## Co5Al4Si (P4/mmm)
HSE06 hybrid DFT results
remark: doubtful
softest optical mode frequency at q = 0 (negative if unstable): 101.3 cm⁻¹

## Ge2STe (#160), at 4 GPa
r2SCAN+rVV10 results
softest optical mode frequency at q = 0 (negative if unstable): 65.50 cm⁻¹